## Ta5Nb3N12 [Pm]
PET-OMAD-S (machine-learned potential) results
Debye temperature from elastic wave velocities: 581.5 K